r2SCAN run on KInW2O8 [P-3m1] finished: lattice constant a = 5.854 Å, lattice constant c = 7.201 Å
r2SCAN run on rhombohedral RbTlBr3 [R-3, no. 148], Zn-on-Tl substitution (ZnTl) (site 1 of 2), 1 out of 6 finished: lattice constant a = 8.119 Å, lattice constant c = 19.23 Å, mean distance from the doped site to its 6 nearest neighbours = 2.635 Å, change in volume per atom = -5.048 %
r2SCAN run on tetragonal Y5AgCu2 [I4/mcm, no. 140] finished: lattice constant a = 7.836 Å, lattice constant c = 12.97 Å
r2SCAN run on trigonal InAlAsSb [P3m1, no. 156] finished: lattice constant a = 4.321 Å, lattice constant c = 14.26 Å